Within hybrid DFT (HSE06), La3MoO6 (lanthanum molybdenum oxide) [R-3] (remark: not the ground state) is found to have a computed gap between the highest occupied and lowest unoccupied levels of 2.548 eV and a maximum local spin moment of 2.051 Bohr magnetons.

Within RS-DDH, neutral nitrogen on the carbon site (3-fold site) in C4CuK3N4 [R3c] (supercell size: 24 atoms) is found to have a computed gap between the highest occupied and lowest unoccupied levels of 4.313 eV, a total spin moment per cell of 1 Bohr magnetons and a maximum local spin moment of 0.201 Bohr magnetons.